Task: estimate the RPBE on r2SCAN geometries result for Re on Ni's site in amorphous Ni60Nb40 (mean over sites) (remark: not checked against measurements; a learned potential made the glass; only 2 sites gave a value; sites were chosen for an easy hop of the host's atom).
Answer: binding energy to a neighbouring Ni vacancy (positive if they attract) 0.06 eV and barrier to hop into a neighbouring Ni vacancy 0.23 eV

Task: estimate the RPBE on r2SCAN geometries result for Sb at an Ni site in a-Ni60Nb40 (mean value over the sites sampled) (remark: not checked against measurements; a learned potential made the glass; only 2 sites gave a value; sites were chosen for an easy hop of the host's atom).
Answer: binding energy to a neighbouring Ni vacancy (positive if they attract) 0.43 eV and barrier to hop into a neighbouring Ni vacancy 0.07 eV